First-principles data

crystal; symmetry; functional; bulk elastic modulus [GPa]
hexagonal MoNiAs; P-62m, hexagonal; PET-OMat-S (machine-learned potential); 194
monoclinic Cu2HfSe3; C2/m, monoclinic; MACE-MPA-0 (machine-learned potential); 42
Co4Pd2Ni; R3m; MACE-MPA-0 (machine-learned potential); 187
tetragonal CoPtNi2; P4/mmm, tetragonal; SevenNet-0 (machine-learned potential); 210
tetragonal Mn3Co2Pt3Ni4; P4mm, tetragonal; PBEsol; 201
cubic MgCu4Bi; F-43m, cubic; HSE06; 87
rhombohedral Sb2S2Te; R3m, rhombohedral; PBEsol+D3(BJ)-ATM; 52
CaNb2Pt2; Fmmm; r²SCAN; 131